{"compound": "NbIr2B2", "space_group": "Cc", "method": "r2SCAN", "mass density [g cm⁻³]": 14.36, "energy relative to competing phases [meV per atom]": 49, "crystal binding energy relative to isolated atoms [eV atom⁻¹]": 7.15, "Fermi-level density of states [per eV per atom]": 0.38}
{"compound": "TaIrGe", "space_group": "F-43m", "system": "temperature: 300, grain: 20, mass of: Ta, mass: 51.0", "method": "Boltzmann equation in r2SCAN+rVV10, with Ta's mass set to 51", "average lattice thermal conductivity at 300 K (BTE, r2SCAN) with the atomic mass of one element changed [W m-1 K-1]": 45.42, "lattice thermal conductivity along the most conductive direction at 300 K (BTE, r2SCAN, atomic mass of one element changed) [W m-1 K-1]": 45.42, "r2SCAN BTE phonon thermal conductivity κ_ph in the direction of poorest heat conduction at 300 K, with one element assigned a different mass [W m-1 K-1]": 45.42, "ratio of maximum to minimum directional lattice thermal conductivity at 300 K from the Boltzmann transport equation with r2SCAN and an altered atomic mass for one element": 1.00, "mean phonon thermal conductivity of the isotopically pure crystal at 300 K from the Boltzmann transport equation in r2SCAN, with the mass of one element altered [W m-1 K-1]": 46.51, "mean phonon Γ/ω at 300 K (r2SCAN BTE, atomic mass of one species altered) [%]": 0.33}
{"compound": "tetragonal BiOI", "space_group": "P4/nmm", "system": "(001) surface", "method": "r2SCAN+rVV10", "VBM depth below vacuum [eV]": 6.60}
{"compound": "CuBe30BSe32", "space_group": "P-42m", "method": "HSE06", "magnetization M [μ_B/atom]": 0.00}